{"compound": "GaSiPS", "space_group": "P3m1", "method": "r2SCAN+rVV10 and r2SCAN", "mean LO phonon frequency ω_LO [meV]": 45}
{"compound": "LiBa4Sb3O12", "space_group": "Im-3m", "method": "r2SCAN", "mean LO phonon frequency ω_LO [meV]": 55}
{"compound": "Zn₂P₂S₆ (zinc phosphorus trisulfide)", "space_group": "R-3, rhombohedral", "method": "r2SCAN+rVV10 and r2SCAN", "mean LO phonon frequency ω_LO [meV]": 27}
{"compound": "In7AlP8", "space_group": "F-43m", "method": "r2SCAN+rVV10 and r2SCAN", "mean LO phonon frequency ω_LO [meV]": 43}
{"compound": "Y₄Al₄O₁₁", "space_group": "Pm, monoclinic", "method": "r2SCAN", "mean LO phonon frequency ω_LO [meV]": 74}
{"compound": "Ca2CuZn2P3", "space_group": "P63/mmc", "method": "r2SCAN", "mean LO phonon frequency ω_LO [meV]": 38}
{"compound": "ErSF", "space_group": "P4/nmm, tetragonal", "method": "r2SCAN", "mean LO phonon frequency ω_LO [meV]": 43}
{"compound": "Ba₃B₂S₆", "space_group": "C2/c, monoclinic", "method": "r2SCAN+rVV10 and r2SCAN", "mean LO phonon frequency ω_LO [meV]": 27}
{"compound": "Ca4N2Se", "space_group": "Cmcm", "method": "r2SCAN", "mean LO phonon frequency ω_LO [meV]": 43}
{"compound": "Ca₄Ta₂O₉", "space_group": "P-3c1, trigonal", "method": "r2SCAN", "mean LO phonon frequency ω_LO [meV]": 72}
{"compound": "MgGa₂Te₄", "space_group": "I-4, tetragonal", "method": "r2SCAN+rVV10 and r2SCAN", "mean LO phonon frequency ω_LO [meV]": 26}
{"compound": "Sb8Se3S9", "space_group": "P-1", "method": "r2SCAN+rVV10 and r2SCAN", "mean LO phonon frequency ω_LO [meV]": 24}